Simulation summary

gaseous InF2Cl; rev-vdW-DF2//r2SCAN+rVV10 (remark: only r2SCAN+rVV10 has a lab check's verdict); energy change on forming the dimer from two monomers, per dimer -1.80 eV